## ZnSc3Ga3O10 (P2/m)
DFT-r2SCAN results
ρ: 5.01 g/cm3
decomposition energy (negative if stable): 30 meV/atom
cohesive energy per atom: 5.78 eV per atom